Task: estimate the ωB97M(2) with measured sublimation enthalpies and rev-vdW-DF2's formation energy of the solid result for the reaction 2 Ni(PF3)4(g) + 3 Al(C2H5)3(g) → Ni2Al3(s) + 8 PF3(g) + 9 C2H4(g) + 9/2 H2(g) (remark: the same calculation in ωB97M-V missed its lab check).
Answer: ΔH(298 K) of reaction 11.90 eV